Crystal	System	Functional	Remark	Energy of formation from 3 perovskite BaTiO3 plus 1 rock-salt BaO [meV per formula unit]
layered Ruddlesden-Popper perovskite Ba4Ti3O10	zero applied stress	PBEsol	not checked against measurements	-397.0